First-principles data

La$_{7}$Ir$_{3}$ [P6$_{3}$mc] by DFT-r2SCAN => modulus of rigidity 16 GPa, Young's modulus 44 GPa
La$_{6}$IrO$_{12}$ [R-3] by DFT-HSE06 => computed smallest direct gap 2.28 eV, bandgap calculated with spin–orbit coupling (SOC) 2.06 eV
Lu$_{2}$Se$_{2}$S [R-3m], (11-20) surface by r²SCAN+rVV10 => semilocal IP 5.70 eV, electron affinity χ from a semilocal functional 3.93 eV
Pt$_{2}$Cu [P-3m1] by DFT-r2SCAN => mass per unit volume 17.69 g/cm^3, ΔE vs. competing phases 33 meV per atom, cohesive energy per atom 5.21 eV/atom, N(E$_{F}$) 0.98 per eV per atom